Calculated properties

According to HSE, SnGeS$_4$ in P$\bar{4}$2c has a computed smallest direct gap of 2.338 eV.